Simulation summary

VNi14Zn (P4/mmm, tetragonal) was studied in r2SCAN, where its resistivity–mean free path product along the worst axis equals 13.4 ×10⁻¹⁶ Ω m² and its transport spin polarization equals 31 %. Within r²SCAN shifted to the HSE06 gap, Li2LaCeO2Se2 (P4mm, tetragonal) is found to have a zero-frequency electronic refractive index of 2.09, an optical permittivity ε_opt of 4.36, an optical constant n at 589 nm of 2.14, a birefringence in the long-wavelength limit of 0.058, an optical anisotropy Δn (589 nm) of 0.064 and an Abbe number of 29.